DFT results

formula  symmetry  theory  result
V<sub>7</sub>Al  R-3m, No. 166  r2SCAN  ρλ figure of merit along the worst transport axis 9.52 ×10⁻¹⁶ Ω m²; transport spin polarization P<sub>t</sub> 8 %
Ba2N2I  C2/c  r2SCAN+rVV10  ρλ figure of merit along the worst transport axis 935 ×10⁻¹⁶ Ω m²
SrCoNi<sub>2</sub>  R-3m, No. 166  r2SCAN  ρλ figure of merit along the worst transport axis 35.2 ×10⁻¹⁶ Ω m²
KV2Br8  C2/m  r2SCAN+U+rVV10  ρλ figure of merit along the worst transport axis 234 ×10⁻¹⁶ Ω m²; transport spin polarization P<sub>t</sub> 100 %
TaFe2  P63/mmc  r2SCAN  ρλ figure of merit along the worst transport axis 15.9 ×10⁻¹⁶ Ω m²; transport spin polarization P<sub>t</sub> 15 %
SrPdPtGe<sub>2</sub>  I-4m2, No. 119  r2SCAN  ρλ figure of merit along the worst transport axis 15.1 ×10⁻¹⁶ Ω m²
BaAg<sub>2</sub>Al<sub>3</sub>  P6/mmm, No. 191  r2SCAN  ρλ figure of merit along the worst transport axis 16.5 ×10⁻¹⁶ Ω m²
Zn5Ga4Al  Pmmn  r2SCAN  ρλ figure of merit along the worst transport axis 14.6 ×10⁻¹⁶ Ω m²
HoAl3  R-3m  r2SCAN  ρλ figure of merit along the worst transport axis 23.0 ×10⁻¹⁶ Ω m²
Hf4AuZn3  Pmm2  r2SCAN  ρλ figure of merit along the worst transport axis 43.7 ×10⁻¹⁶ Ω m²
TiVRh  Cmmm, No. 65  r2SCAN  ρλ figure of merit along the worst transport axis 41.1 ×10⁻¹⁶ Ω m²
Ni<sub>3</sub>Te<sub>2</sub>  P2<sub>1</sub>/m, No. 11  r2SCAN  ρλ figure of merit along the worst transport axis 24.0 ×10⁻¹⁶ Ω m²